Calculated properties

Within r2SCAN+rVV10, Te$_2$SeO$_7$ (100) [Pmn2$_1$] (O (out of TeO) termination above Te (out of TeO), O, SeO$_3$, O, TeO, TeO and O, from the bulk band edges) is found to have an electron affinity (EA) of 3.43 eV.

Within HSE06 hybrid DFT, fluorine at the sulfur position in corundum-type diindium trisulfide is found to have an E(0/+) - E$_{VBM}$ of 1.39 eV and an E$_{CBM}$ - E(0/+) of 0.00 eV.